Calculated properties

[rev-vdW-DF2] Cu2 V1(10-10) surface (#191), 14.3 Å thick: DOS within ~0.2 eV of E_F = 0.815 states/eV per atom
[hybrid DFT (HSE06)] Ba3 Ge4 Zn2(0 0 1) surface (#12), 8.9 Å thick: DOS within ~0.2 eV of E_F = 0.381 states/eV per atom
[WC] Ga3 Mg1 Pt1(1 0 0) surface (#107), 3.8 Å thick: DOS within ~0.2 eV of E_F = 0.461 states/eV per atom
[r2SCAN+SOC] Mg1 Pt2 Si2 Y1 (#164): DOS within ~0.2 eV of E_F = 0.351 states/eV per atom
[HSE03] Fe3 Sn1, slab model of the (10-10) surface, thickness ≈ 9 Å: DOS within ~0.2 eV of E_F = 0.322 states/eV per atom, degree of spin polarisation around E_F = -34.52 %, maximum local spin moment = 3.039 Bohr magnetons
[DFT (r2SCAN)] Al4 Fe5 W1(1 0 1) surface (#123), 8.5 Å thick (remark: doubtful: the cell isn't fully relaxed): DOS within ~0.2 eV of E_F = 0.609 states/eV per atom, degree of spin polarisation around E_F = -11.31 %, maximum local spin moment = 3.009 Bohr magnetons
[DFT-PBEsol] Pt1 Te1(1 0 1) surface (#131), 13.6 Å thick (remark: doubtful): DOS within ~0.2 eV of E_F = 0.112 states/eV per atom
[HSE12s] Ag8Ga (I4/mmm), (110) surface, 12.1 Å film: DOS within ~0.2 eV of E_F = 0.278 states/eV per atom
[DFT (LDA)] In2 Mg6 N1(1 1 1) surface (#225), 5.1 Å thick (remark: doubtful): DOS within ~0.2 eV of E_F = 0.455 states/eV per atom
[SCAN+rVV10] SrPtAl2Si (I4mm), (100) surface, 8.4 Å film: DOS within ~0.2 eV of E_F = 0.307 states/eV per atom
[r2SCAN+rVV10] Mn1 Ta2(0 0 1) surface (#139), 9.7 Å thick: DOS within ~0.2 eV of E_F = 0.906 states/eV per atom
[DFT (r2SCAN)] Hf2 N6 Sc3 Zr1(0 1 0) surface (#12), 4.8 Å thick: DOS within ~0.2 eV of E_F = 0.513 states/eV per atom
[hybrid DFT (HSE06)] SrLa2P (R3m), (11-20) surface, 4.1 Å film: DOS within ~0.2 eV of E_F = 1.101 states/eV per atom
[hybrid DFT (HSE06)] IrAuSn4 (P4/mmm), (101) surface, 15.0 Å film: DOS within ~0.2 eV of E_F = 0.330 states/eV per atom
[SCAN+rVV10] Ca1 La2 O2(1 0 1) surface (#139), 12.0 Å thick: DOS within ~0.2 eV of E_F = 0.809 states/eV per atom
[r2SCAN+D3(BJ)-ATM] Rh5Ge3 (Pbam), (100) surface, 13.5 Å film: DOS within ~0.2 eV of E_F = 0.618 states/eV per atom